DFT results

Within r2SCAN+rVV10, a freestanding ZrO2 membrane with (100) faces and 8 cation layers, derived from the tetragonal P42/nmc polymorph (clean slab, indexed to a 3.6 × 3.6 × 5.2 Å bulk cell) (remark: not checked against measurements; the film left that phase as it relaxed, and what it became depends on the search; the k-mesh can miss a band edge) is found to have an IP (average of both sides) of 6.00 eV, a χ (mean of both faces) of 1.98 eV and a calculated E_gap (counting any surface states) of 4.02 eV.